CBrN [R3m] by r²SCANh -> calculated smallest direct gap 6.721 eV
CrSe [I-4m2] by HSE06 (remark: doubtful) -> calculated band gap 0.28 eV
CoNiV₂Sb₄ [P3̄1m, trigonal] by r2SCAN -> density 8.066 g/cm³, mean distance to the nearest neighbour 2.581 Å, lattice constant a 6.493 Å, lattice constant c 11.95 Å
Na2AlF5 [Immm], on the lattice of Ag2AlF5 by HSE06+BSE -> binding energy of the lowest direct exciton 2.127 eV, energy of the lowest bright exciton 6.938 eV, refractive index at 589 nm with excitons 1.360
NbS [P63/mmc], started as wurtzite by rSCAN (remark: doubtful: it includes the strain energy of another functional's geometry) -> energy relative to the NiAs type structure 492.8 meV/atom
C₃N [Cmmm, orthorhombic] by r²SCAN+rVV10 -> volume 12.2 Å³/atom
CeGa [Pm3̄m, cubic] by r²SCAN+SOC -> net moment 0.43 μB/atom
Rh4Ir2In2BC [I4/mmm], on the lattice of Rh4Ni2In2BC by PBEsol -> density of states within about 0.2 eV of the Fermi level 0.466 states/eV per atom
Mg₃Cd₂HgSe₆ [P3m1, trigonal] by LDA -> volume 26.3 Å³/atom
GaAl2P3 [Cc], -1% uniaxial strain along [100] by DD-PBE0 -> calculated band gap 2.10 eV
ordered SnPtS₁.₅Se₂.₅ [Pm, monoclinic] by HSE06 -> calculated band gap 0.86 eV
Sr₄CaHg [P4/mmm, tetragonal] by HSEsol -> bulk modulus 16 GPa